Computed values

## GdPt2In, (10-10) film, thickness ~8 Å, La replacing the outermost Gd atoms
HSE06 results
computed energy gap: 0.00 eV

## Ta3VB4 (space group Cm, monoclinic)
PET-MAD-S 1.6 (machine-learned potential) results
S-wave velocity of the polycrystalline material: 4.073 km s⁻¹
Debye characteristic temperature from elastic data: 605.5 K

## Nb (space group P63/mmc), (10-10) surface, 4.7 Å film
HSE06 results
remark: doubtful: it includes the strain energy of another functional's geometry
surface energy per unit area: 2.31 J m⁻²
experimental value: Nb (Im-3m): mean surface energy 2.1 J/m² (high temperature, printed temperature unit doubtful)

## ZrTi2SnSe8 (space group P2/m, monoclinic), sheet, 1L
r2SCAN+D3(BJ) results
E_vac − E_CBM: 5.76 eV

## ZnInAsTe (space group R3m), (11-20) surface, 4.3 Å film
HSE06 results
E_vac − E_CBM: 3.26 eV

## AuSnSb2(100) surface (space group Cmmm, orthorhombic), 8.8 Å thick
PBEsol results
surface energy per unit area: 0.52 J m⁻²

## ordered AlAs0.25Sb0.75 (space group I-42m, tetragonal)
PBEsol+D3(BJ) results
computed largest energy gap near the Fermi level: 1.008 eV
computed E_gap (HOMO-LUMO): 1.008 eV

## TiPtS4 (space group I41md)
PBEsol+DMFT results
maximum dynamically screened moment of a d shell in the paramagnetic state: 0.000 Bohr magnetons
maximum instantaneous local moment of a d shell: 1.469 Bohr magnetons
m*/m_band: 1.045

## ordered Ba0.5Sr0.25Ca0.25 (space group F-43m, cubic), neutral Ba antisite on the Ca site (BaCa), 32-atom supercell
r2SCAN+SOC results
DOS within ~0.4 eV of EF: 1.383 states/eV per atom

## germanium nitride (space group I4_1/amd, tetragonal), Ru dopant on a Ge site (RuGe) (6-fold site), 1 out of 12
HSE06 results
remark: doubtful: it includes the strain energy of another functional's geometry
substitutional energy: 1.27 eV

## ScPt2 (space group Fddd, orthorhombic)
r2SCAN-L results
DOS within ~0.4 eV of EF: 0.342 states/eV per atom

## CsHSe (space group P-1, triclinic)
r2SCAN0 results
computed largest energy gap near the Fermi level: 4.713 eV
computed E_gap (HOMO-LUMO): 4.713 eV